Computed values

Task: estimate the r²SCAN+rVV10 result for C6H9NO6 in Cc.
Answer: bulk modulus B 22 GPa

Task: estimate the r2SCAN result for Ti5Co in P6_3/mmc.
Answer: bulk modulus B 123 GPa

Task: estimate the r2SCAN result for Ag2ZnF8 in P4/mcc.
Answer: bulk modulus B 43 GPa

Task: estimate the r2SCAN result for ZrPdCuSi2 in I-4m2.
Answer: bulk modulus B 166 GPa